Simulation summary

amorphous 1:1:2 indium-gallium-zinc oxide, H atom (neighbours Zn at 1.60 Å (which has 3 O), Zn at 1.85 Å (4 O); nearest O at 2.58 and 2.74 Å) at an O vacancy holding two H (charge 0; as two H on metals; the missing O was bonded to 1 Ga and 2 Zn; nearest metals Ga at 1.9 Å, Zn at 1.9 Å, Zn at 2.1 Å, Zn at 3.1 Å and Ga at 3.3 Å) by HSE06 on r2SCAN geometries (remark: such values missed their lab check, which had only other elements; a learned potential made the glass) => C_Q(²H) 0.065 MHz, electric-field-gradient (EFG) asymmetry η 0.36
step TiI4* + SiCl3* → TiI3* + SiCl3I* on the Si-terminated (021) facet of C49-TiSi2 (axes a < c < b) by r2SCAN+rVV10//rev-vdW-DF2 (remark: the same calculation in rev-vdW-DF2 missed its lab check; the surface itself rearranges; the barrier may be too low, as DFT didn't follow the whole path) => barrier height from the separately adsorbed reactants 1.66 eV
B-O cleavage by aqueous H<sub>2</sub>F<sub>3</sub>⁻ etchant in a BF<sub>2</sub>-OSi(OH)<sub>3</sub> cluster model of BSG (borosilicate glass), 3 additional explicit water molecules, 1 M etchant, associative mechanism by PBE0-D3(BJ)/SMD//B3LYP-D4 (remark: this method missed its lab check; in ωB97M-V/SMD it lies below a neighboring minimum, so is no barrier from that side) => G<sub>rel</sub> of the 2nd TS (H transfer, 25 °C, reference: reactants at infinite separation) -23.2 kJ mol⁻¹
zinc-blende InSb (space group F-43m), Sr on In's site by HSE06 (remark: this method missed its lab check) => highest stable defect charge state 0.00 e, lower limit of the stable charge states -1 e
InGaZnO<sub>4</sub> (amorphous, surface OH: 6.9 nm⁻²), band of the antisymmetric Zn-O stretch of O bonded to Hf and two Zn (one mode per cell) at the reacting site after the step O-H* + O-HfCl3* → (O)2HfCl2* + HCl (earlier: HfCl4 binds at O-H and loses Cl as HCl), supercell cross-section 1.2 nm² by PBEsol (remark: not checked against measurements; one small patch, and a learned potential made the glass; the product may have lower forms; less sure, as it couples to atoms that were held; rough, from few k-points) => infrared intensity per cell, sum of the two in-plane polarizations 230 km/mol
amorphous InGaO_x (In/Ga = 2/1), O atom (neighbours In at 2.09 Å (which has 5 O), In at 2.11 Å (6 O), In at 2.28 Å (6 O), In at 2.46 Å (6 O)), non-defective cell, melt-quench realization 6, spectrum broadened by 1 eV, photon energies calibrated using the experimental ZnO peak by r2SCAN with half a core hole (remark: not checked against measurements; a learned potential made the glass) => X-ray absorption cross-section σ at O K-edge peak 1 of 4 1.26 Mb, O K-edge XAS peak cross-section (peak 2 of 4) 0.77 Mb, maximum cross-section of the 3rd of 4 peaks in the O K-edge absorption spectrum 0.89 Mb, cross section at the 4th of 4 maxima in the O K-edge XANES 0.54 Mb
cadmium telluride (space group #216), silver interstitial at the Te-core 30-degree Shockley partial, b = (1/6)⟨112⟩, line along ⟨110⟩, gliding on (111), most stable core structure found, 18.5 Å of dislocation line per defect by r2SCAN => Ag nearest-neighbour distance at the dislocation core (q = +1) 2.64 angstrom, Löwdin charge on Ag at the dislocation core in charge state +1 0.35 e, core-centre distance of the minimum-energy site, charge +1 1.8 angstrom, excess Voronoi cell volume in the defect-free core at its preferred segregation site (charge state +1) -0.2 %
anatase TiO<sub>2</sub>(001) hydroxylated to 4.7 terminal OH groups/nm², O atom (in C4H11O3Ti; bonded to C and Ti) of the adsorbed product of the step O-Ti(OEt)3* + H2O → O-Ti(OH)(OEt)2* + EtOH (earlier: Ti(OEt)4 monomer binds at O-H and loses OEt as EtOH), adsorbed at a surface density of 0.78 × 10¹⁴ per cm² by PBEsol ΔSCF on r2SCAN+rVV10 geometries (remark: its lab check passed, but had no case like this; the real surface's full reconstruction is left out; the product may have lower forms) => O 1s core-level binding energy (CLBE, from the surface's pre-adsorption vacuum level, aligned to one measured peak) 536.57 eV, binding energy offset of the oxygen 1s photoemission peak from the substrate's own peak 0.89 eV
polar orthorhombic (Pca21) ZrO2 with Er on 6.25% of the cation sites and compensating vacancies on 1.56% of the O sites, (001) film at -2% biaxial strain, one quasi-random Zr30Er2O63 cell, uniform polarization reversal with oxygen crossing the cation planes, through Pbcm by r2SCAN+rVV10 (remark: not checked against measurements) => ferroelectric switching barrier 120.7 meV per formula unit, energy difference between the reversed and initial states at fixed dopant positions 1.8 meV per formula unit, spontaneous polarization P<sub>s</sub> (half the switched charge along c) 65.5 μC/cm²
4-atom Mg cluster on the Ir(111) surface, unreacted with the surface by PBEsol (remark: the same calculation in r2SCAN+rVV10 missed its lab check) => relative energy of the upright or heaped isomer with respect to the flat-lying isomer 1.83 eV
4H-silicon carbide, N<sub>i</sub>-Ti<sub>Si</sub> complex, lowest-energy structure taken separately for each charge by r2SCAN (remark: the spin is unsure; its two charges lie on unlike sites or axes; not checked against measurements) => (1+/0) level relative to the valence band maximum 0.12 eV, d(E<sub>T</sub> − E<sub>V</sub>)/dp, +1/0 level 6 meV/GPa, pressure dependence of the (+1/0) level depth below E<sub>C</sub>, d(E<sub>C</sub> − E<sub>T</sub>)/dP -4 meV/GPa
α-quartz SiO<sub>2</sub>(10-10) surface with 7.6 vicinal silanols/nm², band of the O-H stretch of weakly hydrogen-bonded OH bonded to Si (one mode per cell) at the reacting site before the step O-H* + SiMe3(NMe2) → O-SiMe3* + HNMe2, supercell cross-section 1.3 nm² by rev-vdW-DF2 (remark: such values missed their lab check in r2SCAN+rVV10) => harm. freq. 3468 cm-1